| Compound | Space group | Case | Theory | Reduction potential vs. Na [V] | Gravimetric sodium storage capacity in the initial reduction step [mAh/g] | Oxidation potential vs. Na metal [V] | Specific capacity for sodium removal in the first oxidation step [mAh/g] |
|---|---|---|---|---|---|---|---|
| NaCaErF₆ | No. 143 | metal: Na | DFT-r2SCAN | 0.00 | 0 | 6.25 | 78 |